{"compound": "Mn₄TaSc", "space_group": "F4̄3m", "method": "DFT (LDA)", "modulus of rigidity (G) [GPa]": 65, "Young modulus [GPa]": 178}
{"compound": "Fe₂BaS₄", "space_group": "Fddd", "method": "DFT (r2SCAN)", "modulus of rigidity (G) [GPa]": 16, "Young modulus [GPa]": 43}
{"compound": "AlV₃N", "space_group": "Cmcm", "method": "DFT (r2SCAN)", "modulus of rigidity (G) [GPa]": 94, "Young modulus [GPa]": 239}
{"compound": "CaIrO4", "space_group": "P2/c", "method": "DFT (r2SCAN)", "modulus of rigidity (G) [GPa]": 42, "Young modulus [GPa]": 112}
{"compound": "CoPa₂C₂", "space_group": "I4/mmm", "method": "DFT (r2SCAN)", "modulus of rigidity (G) [GPa]": 56, "Young modulus [GPa]": 149}
{"compound": "barium zirconium borate (BaZr(BO₃)₂)", "space_group": "R3̄c", "method": "DFT (r2SCAN)", "modulus of rigidity (G) [GPa]": 36, "Young modulus [GPa]": 96}
{"compound": "phosphenic fluoride (PO₂F)", "space_group": "P2₁2₁2₁", "method": "r2SCAN+rVV10", "modulus of rigidity (G) [GPa]": 21, "Young modulus [GPa]": 49}
{"compound": "V₂Hf₃C₂", "space_group": "I4/mmm", "method": "DFT-PBEsol", "modulus of rigidity (G) [GPa]": 96, "Young modulus [GPa]": 241}
{"compound": "CsSbO₃", "space_group": "R3̄", "method": "DFT (r2SCAN)", "modulus of rigidity (G) [GPa]": 19, "Young modulus [GPa]": 46}
{"compound": "ZnRe₃Zr₂", "space_group": "P6₃/mmc", "method": "DFT (r2SCAN)", "modulus of rigidity (G) [GPa]": 86}
{"compound": "CrMnBO₄", "space_group": "Pnma", "method": "r2SCAN+U", "modulus of rigidity (G) [GPa]": 86, "Young modulus [GPa]": 220}
{"compound": "Zn₉CuO₁₀", "space_group": "P1", "method": "r2SCAN+U+rVV10", "modulus of rigidity (G) [GPa]": 36.4, "Young modulus [GPa]": 101}